PBEsol predicts that CdO (R3m) has a calculated VBM–CBM gap of 0.00 eV. In the lab, CdO (Fm-3m) shows an optical gap of 2.5 eV (direct). PBEsol+SOC gives GdOCl (P4/nmm) a calculated VBM–CBM gap of 2.94 eV. HSE06 gives SiSb₂Te₄ (R3̄m) (ordered R3̄m structure with 40% unlike-atom pairs) a calculated VBM–CBM gap of 0.42 eV. GAM gives Co₅Al₇ (Amm2) ([100], [010] shear strain component = +4.5%) a calculated VBM–CBM gap of 0.00 eV.